Simulation summary

At the r2SCAN+D3(BJ) level, VPtS4 (P2/m) shows a net moment of 0.19 μB/atom.
At the MACE-MPA-0 (machine-learned potential) level, NiBa2Cl4I2 (No. 139) shows an energy of formation of -1.73 eV/atom.
According to PBE+U, BiPbGd (No. 141) has a net moment of 0.00 μB/atom.
At the r2SCAN level, rock-salt GeSe (Fm-3m) shows a shear modulus (Hill average) of 50.03 GPa, a Young's modulus (Hill average) of 119.0 GPa, an elastic constant C11 of 177.5 GPa, an elastic constant C12 of 6.93 GPa, an elastic constant C44 of 34.48 GPa and a Poisson's ratio (Hill average) of 0.189.